DFT results

compound & method & remark & result \\
\hline
Ge(110) contacted by BaGe & r²SCAN with HSE06 band edges & - & electron barrier 0.438 eV; hole barrier 0.214 eV \\
film of Cu3Au(100) on Nb2Se9(001) & r²SCAN+rVV10 with HSE06 band edges & this method failed a lab check: a barrier's change between two metals on one substrate & electron barrier 0.691 eV; hole barrier 0.797 eV \\
film of Ti(0001) on SrZn2As2(10-11) & r²SCAN+rVV10 with HSE06 band edges & this method failed a lab check: a barrier's change between two metals on one substrate & electron barrier 0.244 eV; hole barrier 0.844 eV \\
film of Re(0001) on ZnGeO3(0001) & r²SCAN+rVV10 with HSE06 band edges & this method failed a lab check: a barrier's change between two metals on one substrate & electron barrier 0.190 eV; hole barrier 4.27 eV \\
film of Ti(0001) on ZnO(11-20) & r²SCAN+rVV10 with HSE06 band edges & this method failed a lab check: a barrier's change between two metals on one substrate & electron barrier -0.132 eV; hole barrier 2.65 eV \\
film of Bi(0001) on SrMoO4(001) & r²SCAN+rVV10 with HSE06 band edges & this method failed a lab check: a barrier's change between two metals on one substrate & electron barrier 1.19 eV; hole barrier 4.00 eV \\
Fm-3m Al(111) on P3121 AlAsO4(0001) & r²SCAN+rVV10 with HSE06 band edges & this method failed a lab check: a barrier's change between two metals on one substrate & electron barrier 0.367 eV; hole barrier 5.86 eV \\
film of Cu3Sn(021) on hexagonal CdSe(10-10) & r²SCAN+rVV10 with HSE06 band edges & this method failed a lab check: a barrier's change between two metals on one substrate & electron barrier 0.119 eV; hole barrier 1.34 eV \\
film of Cu(100) on AgInTe2(110) & r²SCAN+rVV10 with HSE06 band edges & this method failed a lab check: a barrier's change between two metals on one substrate & electron barrier 0.0257 eV; hole barrier 0.771 eV \\
film of Ag3Sn(001) on TeO3(10-11) & r²SCAN+rVV10 with HSE06 band edges & this method failed a lab check: a barrier's change between two metals on one substrate & electron barrier -0.205 eV; hole barrier 3.35 eV \\
monolayer GaSe on Rh(100) & r²SCAN+rVV10 with HSE06 band edges & this method failed a lab check: a barrier's change between two contacts, against spectra & electron barrier 1.08 eV; hole barrier 1.91 eV \\
Fm-3m Ag(110) on P-1 Ca2V2O7(001) & r²SCAN+rVV10 with HSE06 band edges & this method failed a lab check: a barrier's change between two metals on one substrate & electron barrier 0.681 eV; hole barrier 3.83 eV \\
film of CoS2(100) on Cu2ZnSnSe4(100) & r²SCAN+rVV10 with HSE06 band edges & this method failed a lab check: a barrier's change between two metals on one substrate & electron barrier 0.354 eV; hole barrier 0.409 eV \\
Nb(110) on top of SrO(001) & r²SCAN+rVV10 with HSE06 band edges & - & electron barrier 0.779 eV \\
film of NdS(100) on BaB2Se6(001) & r²SCAN+rVV10 with HSE06 band edges & this method failed a lab check: a barrier's change between two metals on one substrate; 4f levels left out & electron barrier 0.867 eV; hole barrier 1.72 eV \\
Cd(0001)/ML SnSe2 junction & r²SCAN+rVV10 with HSE06 band edges & this method failed a lab check: a barrier's change between two contacts, against spectra & electron barrier 0.00529 eV; hole barrier 1.43 eV \\